DFT results

## Mn in bcc Mo (at the Σ13 (431)[-111] STGB), solute coverage of 0.99 nm⁻²
r2SCAN results
remark: this method missed its lab check
E_seg at the most stable site (reference: most stable site in bulk Mo, negative = bound): -0.34 eV